Computed values

We ran DFT-r2SCAN on intermetallic La2Co15Cu2 (R-3m) and found that its intraband plasma frequency is 3.10 eV, its rms electron group velocity at EF is 2.60 ×10⁵ m/s, its product of electrical resistivity ρ and carrier mean free path λ is 18.5 ×10⁻¹⁶ Ω m², its minimum plasma frequency is 3.05 eV, its maximum plasma energy ħω_p is 3.13 eV and its best-axis ρλ is 18.1 ×10⁻¹⁶ Ω m².